Formula & Space group & Method & Result & measured \\
\hline
MgInI$_{3}$ & Pnma & HSE & calculated smallest direct band-gap energy E$_{g}$,dir 3.24 eV; calculated SOC-corrected band gap 2.52 eV & - \\
FrMgSb & P6$_{3}$/mmc & HSE & calculated smallest direct band-gap energy E$_{g}$,dir 1.05 eV; calculated SOC-corrected band gap 0.84 eV & - \\
ThZnAsN & P4/nmm & HSE & calculated smallest direct band-gap energy E$_{g}$,dir 0.99 eV; calculated SOC-corrected band gap 0.82 eV & - \\
TlAcTe$_{2}$ & R-3m & HSE & calculated smallest direct band-gap energy E$_{g}$,dir 2.26 eV; calculated SOC-corrected band gap 1.60 eV & - \\
CuGa$_{3}$P$_{2}$Se$_{2}$ & P-4m2 & HSE & calculated smallest direct band-gap energy E$_{g}$,dir 1.55 eV; D$_{calc}$ 4.81 g/cm³; energy relative to competing phases 9 meV atom⁻¹ & - \\
SiSe2 & Ibam & HSE06+D3 & calculated smallest direct band-gap energy E$_{g}$,dir 2.86 eV; D$_{calc}$ 3.92 g/cm³; energy relative to competing phases 20 meV atom⁻¹ & density = 3.65 g/cm³ \\
CaHfTeO$_{6}$ & P312 & HSE & calculated smallest direct band-gap energy E$_{g}$,dir 4.88 eV & - \\
CsSe4S5 & P-1 & GGA-PBEsol & calculated smallest direct band-gap energy E$_{g}$,dir 0.67 eV & - \\
TiW$_{2}$Si$_{3}$O$_{14}$ & C2 & HSE & calculated smallest direct band-gap energy E$_{g}$,dir 4.65 eV & - \\
strontium metaborate (SrB$_{2}$O$_{4}$) & P2$_{1}$/c & HSE & calculated smallest direct band-gap energy E$_{g}$,dir 8.03 eV; D$_{calc}$ 4.07 g/cm³; energy relative to competing phases -15 meV atom⁻¹ & - \\
rhodium diselenide (RhSe$_{2}$) & Pnma & HSE & calculated smallest direct band-gap energy E$_{g}$,dir 0.89 eV & - \\
BaZnAsF & P4/nmm & HSE & calculated smallest direct band-gap energy E$_{g}$,dir 1.00 eV; calculated SOC-corrected band gap 0.89 eV & - \\